## rock-salt InSb in Fm-3m, +1% biaxial strain in the (001) plane
DFT-LDA results
lowest optical phonon frequency at Γ (imaginary shown as negative): 96.80 cm⁻¹

## indium gallium aluminum antimonide In2Ga3AlSb6 in P3m1
DFT (PBEsol) results
lowest optical phonon frequency at Γ (imaginary shown as negative): 24.85 cm⁻¹

## hcp metallic silver, (0001) biaxial strain, ε = -1.2%
PET-OMAD-S (machine-learned potential) results
lowest optical phonon frequency at Γ (imaginary shown as negative): 77.11 cm⁻¹

## MoN (molybdenum mononitride) in P63/mmc, (0001) biaxial strain, ε = -2.4%
DFT (PBEsol) results
lowest optical phonon frequency at Γ (imaginary shown as negative): 121.6 cm⁻¹

## magnesium zinc selenide MgZn2Se3 in P3m1
DFT (PBE) results
lowest optical phonon frequency at Γ (imaginary shown as negative): 46.33 cm⁻¹
ε∞ (isotropic average): 6.362

## InGaAl4N6 in Cm
PET-MAD-S 1.6 (machine-learned potential) results
lowest optical phonon frequency at Γ (imaginary shown as negative): 120.3 cm⁻¹

## MoSSe in P-6m2, (0001) biaxial strain, ε = +2%
PBE+D3(BJ) results
lowest optical phonon frequency at Γ (imaginary shown as negative): 30.54 cm⁻¹

## wurtzite AlN in P63mc, on the lattice of GaN
DFT (PBEsol) results
lowest optical phonon frequency at Γ (imaginary shown as negative): 232.3 cm⁻¹
ε∞ (isotropic average): 4.770
n∞ (orientational average): 2.184
birefringence n∥ − n⊥ relative to the optic axis: 0.059
expt.: unstrained AlN (P63mc): electronic permittivity 4.6; unstrained AlN (wurtzite, P63mc): refractive index 2.15 (300 K, infrared)

## SnSi3O8 in Immm
SevenNet-l3i5 (machine-learned potential) results
lowest optical phonon frequency at Γ (imaginary shown as negative): 87.07 cm⁻¹

## InAgO in C2/m
DFT (PBE) results
lowest optical phonon frequency at Γ (imaginary shown as negative): -44.39 cm⁻¹

## Ru-Pd-Zn-Pb compound RuPdZnPb in P4mm, (001) biaxial strain, ε = -1.6%
PET-MAD-S 1.6 (machine-learned potential) results
lowest optical phonon frequency at Γ (imaginary shown as negative): 81.61 cm⁻¹

## hafnium titanium nitride HfTiN in Cmmm
MACE-MPA-0 (machine-learned potential) results
lowest optical phonon frequency at Γ (imaginary shown as negative): 63.16 cm⁻¹

## CdHgSeTe in R3m, +3% biaxial strain in the (0001) plane, other dimensions held
Stillinger-Weber (force field) results
lowest optical phonon frequency at Γ (imaginary shown as negative): 51.56 cm⁻¹

## tungsten molybdenum sulfide WMoS4 in P-6m2
rev-vdW-DF2 results
lowest optical phonon frequency at Γ (imaginary shown as negative): 30.20 cm⁻¹

## ruthenium nickel silicide RuNiSi2 in P4/mmm, pressurized to 3 GPa
r2SCAN meta-GGA results
lowest optical phonon frequency at Γ (imaginary shown as negative): 129.0 cm⁻¹

## hafnium zirconium niobium oxide Hf2ZrNbO8 in C222
MACE-MPA-0 (machine-learned potential) results
lowest optical phonon frequency at Γ (imaginary shown as negative): 83.15 cm⁻¹

## Hf3Sn3N8 in R-3m
PET-OMAD-S (machine-learned potential) results
lowest optical phonon frequency at Γ (imaginary shown as negative): 64.40 cm⁻¹

## TaCo2Al in P4/mmm
DFT (PBE) results
lowest optical phonon frequency at Γ (imaginary shown as negative): 139.2 cm⁻¹

## lanthanum nickel zirconium oxide La2NiZrO6 in P4/mmm
SevenNet-l3i5 (machine-learned potential) results
lowest optical phonon frequency at Γ (imaginary shown as negative): -163.7 cm⁻¹

## WN2 (tungsten dinitride) in P-6m2, +2% [1-100] uniaxial strain
DFT (PBEsol) results
lowest optical phonon frequency at Γ (imaginary shown as negative): 550.8 cm⁻¹
ε∞ (isotropic average): 13.73
n∞ (orientational average): 3.705

## scandium indium nitride Sc4In3N7 in C2/m, +2% [010] uniaxial strain
DFT (PBE) results
lowest optical phonon frequency at Γ (imaginary shown as negative): 130.2 cm⁻¹
ε∞ (isotropic average): 9.643
n∞ (orientational average): 3.105

## BNbO4 in Cmmm
rev-vdW-DF2 results
lowest optical phonon frequency at Γ (imaginary shown as negative): -637.0 cm⁻¹

## titanium tantalum niobium nitride TiTaNbN3 in Imm2
SevenNet-0 (machine-learned potential) results
lowest optical phonon frequency at Γ (imaginary shown as negative): -121.0 cm⁻¹

## BaInBO3F2 in P-62c
r2SCAN meta-GGA results
lowest optical phonon frequency at Γ (imaginary shown as negative): 71.99 cm⁻¹

## MoCrC2Se2 in P2/m
SevenNet-0 (machine-learned potential) results
lowest optical phonon frequency at Γ (imaginary shown as negative): -65.91 cm⁻¹

## tetragonal platinous sulfide, (100) biaxial strain, ε = +1.5%
GFN1-xTB (tight binding) results
lowest optical phonon frequency at Γ (imaginary shown as negative): 74.28 cm⁻¹

## TiSi in Cmmm, +1% biaxial strain in the (010) plane, other dimensions held
DFT (PBEsol) results
lowest optical phonon frequency at Γ (imaginary shown as negative): 142.7 cm⁻¹

## AgSbSeTe in P3m1, (0001)-plane biaxial strain: +2%, cell clamped out of plane
DFT (PBE) results
lowest optical phonon frequency at Γ (imaginary shown as negative): 29.63 cm⁻¹

## indium gallium phosphide In5GaP6 in P3m1
PET-OMat-S (machine-learned potential) results
lowest optical phonon frequency at Γ (imaginary shown as negative): 35.33 cm⁻¹

## mercury zinc oxide HgZn2O3 in P3m1
MACE-MPA-0 (machine-learned potential) results
lowest optical phonon frequency at Γ (imaginary shown as negative): 24.94 cm⁻¹

## beryllium copper hydride Be2CuH6 in C222
PET-MAD-S 1.6 (machine-learned potential) results
lowest optical phonon frequency at Γ (imaginary shown as negative): 155.2 cm⁻¹

## silver palladium oxide Ag2PdO2 in Immm
DFT (PBE) results
lowest optical phonon frequency at Γ (imaginary shown as negative): 30.58 cm⁻¹